Simulation summary

Sc$_{8}$As$_{3}$Se$_{4}$S (R$\bar{3}$m)
functional: r²SCAN
formation energy: -1.81 eV per atom